Simulation summary

## reaction Ni(Me-amd)2(g) + Si2H6(g) → NiSi2(s) + 2 CH3NC(CH3)NCH2(g) + 4 H2(g), Me-amd: N,N'-dimethylacetamidinate
ωB97M-V with measured sublimation enthalpies and rev-vdW-DF2's formation energy of the solid results
remark: this method missed its lab check
ΔH_rxn(298 K): -0.18 eV

## the reaction TiF4(g) + 11/4 Si3H8(g) → TiSi2(s) + 1/2 SiF2(g) + 3 SiH3F(g) + H2(g) + 11/4 SiH4(g)
ωB97M(2) with measured sublimation enthalpies and rev-vdW-DF2's formation energy of the solid results
remark: the same calculation in ωB97M-V missed its lab check
ΔH_rxn(298 K): -1.82 eV

## reaction WOCl4(g) + 2/3 CH3CH2OH(g) → W(s) + 1/3 CO2(g) + CO(g) + 4 HCl(g)
ωB97M-V with measured sublimation enthalpies results
remark: this method missed its lab check
ΔH_rxn(298 K): 1.84 eV

## 3 Al(CH3)3 + NiCl2 → NiAl + 2 Al(CH3)2Cl + 5 CH3 (NiAl solid, all other species gaseous)
CCSD(T) with measured sublimation enthalpies and rev-vdW-DF2's formation energy of the solid results
ΔH_rxn(298 K): 3.52 eV

## reaction 7 Al(CH3CH(CH2)CH3)3(g) + 2 Ni(CH2CHCH2)2(g) → Ni2Al3(s) + 4 Al(CH3CH(CH2)CH3)2(CH2CHCH2)(g) + 13 CH3C(CH2)CH3(g) + 13/2 H2(g)
CCSD(T) with measured sublimation enthalpies and rev-vdW-DF2's formation energy of the solid results
ΔH_rxn(298 K): 4.25 eV

## reaction NiCp(NO)(g) + 11/2 O2(g) → Ni(s) + 5 CO2(g) + 3/2 H2(g) + NO(g) + H2O(g)
ωB97M(2) with measured sublimation enthalpies results
remark: the same calculation in ωB97M-V missed its lab check
ΔH_rxn(298 K): -22.63 eV

## the reaction CoH(PF3)4(g) + 4/3 O3(g) → Co(s) + 4 POF3(g) + 1/2 H2(g)
ωB97M-V with measured sublimation enthalpies results
remark: this method missed its lab check
ΔH_rxn(298 K): -13.28 eV

## reaction Cu(hfac)2(g) + 2 Al(CH3CH(CH2)CH3)3(g) → CuAl2(s) + 3/2 CF3CHCHC(CF3)O(g) + 6 CH3C(CH2)CH3(g) + 5/2 CO(g) + H2(g) + 3 HF(g), hfac: hexafluoroacetylacetonate
ωB97M(2) with measured sublimation enthalpies and rev-vdW-DF2's formation energy of the solid results
remark: the same calculation in ωB97M-V missed its lab check
ΔH_rxn(298 K): 3.15 eV

## the reaction Ru(hfac)2(CO)2(g) + BH3(g) → Ru(s) + BH2OC(CF3)(CHC(CF3)(O))(g) + Hhfac(g) + 2 CO(g), Hhfac: hexafluoroacetylacetone (enol), hfac: hexafluoroacetylacetonate
ωB97M-V with measured sublimation enthalpies results
remark: this method missed its lab check
ΔH_rxn(298 K): -0.59 eV

## reaction Cu(hfac)2(g) + 21/4 O3(g) → Cu(s) + 5/2 CF4(g) + 7/4 CO2(g) + 23/4 CO(g) + 21/4 O2(g) + 2 HF(g), hfac: hexafluoroacetylacetonate
ωB97M(2) with measured sublimation enthalpies results
remark: the same calculation in ωB97M-V missed its lab check
ΔH_rxn(298 K): -20.63 eV

## reaction 5 Sc(MeCp)3(g) + 9/2 SiCl4(g) → Sc5Si3(s) + 15 cyclo[C(CH2)CHCHCHCH](g) + 3/2 SiCl2(g) + 15 HCl(g)
CCSD(T) with measured sublimation enthalpies and rev-vdW-DF2's formation energy of the solid results
ΔH_rxn(298 K): 43.22 eV

## gas–solid reaction 1 Mo(PF3)6(g) + 8/3 SiH3Cl(g) → 1 MoSi2(s) + 2/3 SiCl4(g) + 6 PF3(g) + 4 H2(g)
ωB97M-V with measured sublimation enthalpies and rev-vdW-DF2's formation energy of the solid results
remark: this method missed its lab check
ΔH_rxn(298 K): 0.40 eV

## reaction Ni(acac)2(g) + 1/3 Si3H8(g) → NiSi(s) + 2 Hacac(g) + 1/3 H2(g), Hacac: acetylacetone (enol), acac: acetylacetonate
CCSD(T) with measured sublimation enthalpies and rev-vdW-DF2's formation energy of the solid results
ΔH_rxn(298 K): -1.52 eV

## reaction MoH2Cp2(g) + 2/3 H2(g) → Mo(s) + 10/3 CH3CCH(g)
CCSD(T) with measured sublimation enthalpies results
ΔH_rxn(298 K): 3.59 eV

## reaction Sc(N(CH3)2)3(g) + SiH3CH3(g) → ScSi(s) + 3 CH3NCH2(g) + 5/2 H2(g) + CH4(g)
ωB97M-V with measured sublimation enthalpies and rev-vdW-DF2's formation energy of the solid results
remark: this method missed its lab check
ΔH_rxn(298 K): 1.89 eV

## reaction Ir(C2H4)2Cp(g) + 5/6 chd(g) → Ir(s) + 25/18 C6H6(g) + 17/6 C2H4(g), chd: 1,3-cyclohexadiene
CCSD(T) with measured sublimation enthalpies results
ΔH_rxn(298 K): -0.37 eV

## reaction Pt(CH3)2(cod)(g) + 5/2 chd(g) → Pt(s) + 7/2 C6H6(g) + C2H4(g) + C2H2(g) + 11/2 H2(g), chd: 1,3-cyclohexadiene, cod: 1,5-cyclooctadiene
ωB97M(2) with measured sublimation enthalpies results
remark: the same calculation in ωB97M-V missed its lab check
ΔH_rxn(298 K): 2.11 eV

## reaction 5 MoCl4(g) + 29/3 SiH3N(CH3)2(g) → Mo5Si3(s) + 20/3 SiHCl3(g) + 29/3 CH3NCH2(g) + 16 H2(g)
ωB97M-V with measured sublimation enthalpies and rev-vdW-DF2's formation energy of the solid results
remark: this method missed its lab check
ΔH_rxn(298 K): -8.96 eV

## reaction Ti(CH3)2Cp2(g) + 2 (CH3)3CNH2(g) → Ti(s) + 2 CpH(g) + 2 CH3C(CH3)NH(g) + 4 CH3(g)
ωB97M-V with measured sublimation enthalpies results
remark: this method missed its lab check
ΔH_rxn(298 K): 10.37 eV

## the reaction 9 Cu(hfac)(vtms)(g) + 67 [Al(CH3)2Cl]2(g) + 117/2 H2(g) → Cu9Al4(s) + 63 AlH(CH3)2(g) + 67 Al(CH3)Cl2(g) + 9 vtms(g) + 18 C2H2(g) + 18 CO(g) + 66 CH3(g) + 54 HF(g), hfac: hexafluoroacetylacetonate, vtms: vinyltrimethylsilane, SiC5H12
CCSD(T) with measured sublimation enthalpies and rev-vdW-DF2's formation energy of the solid results
ΔH_rxn(298 K): 259.07 eV

## 5 Ti(N(CH3)2)4 + 9 SiH2Cl2 → Ti5Si3 + 6 SiHCl3 + 20 CH3NCH2 + 16 H2 (Ti5Si3 solid, all other species gaseous)
CCSD(T) with measured sublimation enthalpies and rev-vdW-DF2's formation energy of the solid results
ΔH_rxn(298 K): 22.56 eV

## reaction Sc(Me-amd)Cp2(g) + 27/5 Al(CH3CH(CH2)CH3)3(g) → Al3Sc(s) + 12/5 AlCp(g) + 81/5 CH3C(CH2)CH3(g) + 2 HCN(g) + 53/5 H2(g), Me-amd: N,N'-dimethylacetamidinate
ωB97M(2) with measured sublimation enthalpies and rev-vdW-DF2's formation energy of the solid results
remark: the same calculation in ωB97M-V missed its lab check
ΔH_rxn(298 K): 18.22 eV

## reaction 1/2 [RhCl(PF3)2]2(g) + 1/4 [AlH(CH3)2]2(g) → Rh(s) + 1/2 Al(CH3)Cl2(g) + 2 PF3(g) + 1/2 CH4(g)
ωB97M(2) with measured sublimation enthalpies results
remark: the same calculation in ωB97M-V missed its lab check
ΔH_rxn(298 K): -0.08 eV

## reaction Ni(CH2CHCH2)Cp(g) + 5 AlH3(N(CH3)3)(g) → NiAl3(s) + AlH2(CH2CHCH2)(g) + AlCp(g) + 5 N(CH3)3(g) + 13/2 H2(g)
ωB97M(2) with measured sublimation enthalpies and rev-vdW-DF2's formation energy of the solid results
remark: the same calculation in ωB97M-V missed its lab check
ΔH_rxn(298 K): 1.42 eV